- RbTl3InF7 (P1): an optimally tuned hybrid with spin-orbit coupling calculated electronic band gap 6.74 eV
- tetragonal AcSrS2F (P4/nmm): DFT-HSE06 calculated electronic band gap 2.94 eV
- monoclinic Na2Sr(OH)2S·6H2O (Pm): r²SCAN+rVV10 calculated electronic band gap 2.79 eV
- Gd3Ni (Pnma): DFT-PBE calculated electronic band gap 0.00 eV
- orthorhombic MgClF (Pmmn): DFT-HSE06 calculated electronic band gap 5.90 eV
- orthorhombic Ti2Sc3GeSi4 (Cmcm): DFT-PBE calculated electronic band gap 0.00 eV
- rhombohedral AuLu4Na3O8 (R-3m): DFT-HSE06 calculated electronic band gap 3.68 eV
- triclinic TiAgF6 (P-1): DFT-HSE06 calculated electronic band gap 2.95 eV